Calculations on LiCmSe2 (I41/amd) with r²SCAN yield a V/N of 24.6 Å³ per atom.

With r2SCAN+rVV10, we obtain for ZnGe2F6 (#15) a Vzz(Zn) of 3.10 ×10²¹ V/m², an asymmetry parameter η of the Zn EFG tensor of 0.89, a magnitude of the Zn quadrupole coupling constant of 9.16 MHz, a highest nuclear quadrupole resonance frequency of zinc of 2.47 MHz, a Vzz(Ge) of -21.2 ×10²¹ V/m² and an asymmetry parameter η of the Ge EFG tensor of 0.39.

Calculations on PdC4N2H6Br2 (#14) with r2SCAN+rVV10 yield a ΔEf of -0.11 eV per atom.

Calculations on BaRhSb (P21/c) with r2SCAN+rVV10 yield a ratio of absorption cross-section to particle volume for a small sphere suspended in water at wavelengths of 400 to 700 nm of 20 μm²/μm³ and a ratio of absorption cross-section to particle volume for a small sphere suspended in water at wavelengths of 700 to 1350 nm of 6.5 μm²/μm³.

With r²SCAN, we obtain for Mg3AgZn (#59) an imaginary part of the dielectric constant due to interband transitions at 3 eV of 6.0 and an imaginary part of the dielectric constant due to interband transitions at 5 eV of 1.3.

Calculations on Cs2Ag2PaSe4 (#12) with r2SCAN+rVV10 yield an electron mass 17° off the c-axis of 3.0 m₀, a me*[010] of 4.6 m₀ and a me* (17° from a*) of 15 m₀.

Calculations on SrCoF4 (#88) with r2SCAN+U yield a magnitude of the Co quadrupole coupling constant of 24.6 MHz, a highest nuclear quadrupole resonance frequency of cobalt of 5.26 MHz, a Vzz(F) of 6.19 ×10²¹ V/m² and an asymmetry parameter η of the F EFG tensor of 0.09.

With r2SCAN+rVV10 shifted to the HSE06 gap, we obtain for ZnInAlTe4 (#82) a refractive index perpendicular to the c axis at 589 nm of 3.34 and a c-axis refractive index at 589 nm of 3.18.

Calculations on TiAl7 (#225) with r²SCAN yield a minimum Al–Al interatomic distance of 2.82 Å and a minimum Ti–Al interatomic distance of 2.82 Å.

With r²SCAN, we obtain for CsRb2Ag3Sb2 (R-3m) a r2SCAN Eg w/o SOC of 1.41 eV.

Calculations on RbPuTe2 (#166) with r2SCAN+rVV10 yield an electron DOS mass mde of 14 m₀, a NC (300 K) of 1.3e+21 per cm³, a CB1–CB2 separation within the CBM spin channel of 0.01 eV, an energy separation to the opposite-spin conduction band minimum of 1.21 eV, a hole effective mass of 0.36 m₀ and a density of states effective mass of holes of 0.33 m₀.

With r²SCAN, we obtain for Zr2Au3Ga (Fmmm) a stiffness matrix element C44 of 75.5 GPa, a stiffness matrix element C55 of 37.7 GPa and a stiffness matrix element C66 of 35.8 GPa.

Calculations on La4CTe (C2/c) with r²SCAN yield a tellurium 5s band centre (filled states only, Fermi level at zero) of -12.05 eV, a Te 5p electron count per atom (filled states) of 4.4 and a tellurium 5p band centre (filled states only, Fermi level at zero) of -3.92 eV.

Calculations on Na2CeYS4 (#10) with r²SCAN yield an electron effective mass of 0.88 m₀.

With r2SCAN+rVV10, we obtain for LaInSnBi (Pmmm) a stiffness matrix element C44 of 31.2 GPa, a stiffness matrix element C55 of 35.5 GPa and a stiffness matrix element C66 of 37.0 GPa.

With r²SCAN, we obtain for Na2Ho2B2TeO10 (P21/c) a stiffness matrix element C44 of 49.1 GPa, a stiffness matrix element C55 of 44.4 GPa, a stiffness matrix element C66 of 49.3 GPa, a stiffness matrix element C15 of -3.4 GPa, a stiffness matrix element C25 of 9.0 GPa and a stiffness matrix element C35 of -35.8 GPa.